Calculated properties

ZrO2 (Pca2₁) doped with Sn at 25% of the cation sublattice (zero stress, single Zr24Sn8O64 SQS, homogeneous polarization switching via the tetragonal phase) was studied in DFT (LDA) (remark: not checked against measurements), where its energy barrier for polarization reversal equals 29.3 meV per formula unit, its energy of the switched state relative to the initial state, with the dopant sites unchanged equals -0.4 meV per formula unit and its half of the polarisation reversal 2P_s along the c-axis equals 48.4 μC/cm2.
polar orthorhombic (Pca21) HfO2 with Gd on 12.5% of the cation sites and compensating vacancies on 3.12% of the O sites (stress-free, one quasi-random Hf28Gd4O62 cell, lowest unconstrained path found for polarization reversal in 32 formula units) was studied in r2SCAN+rVV10 (remark: not checked against measurements; the saddle is unconfirmed), where its energy barrier for polarization reversal equals 40.0 meV per formula unit.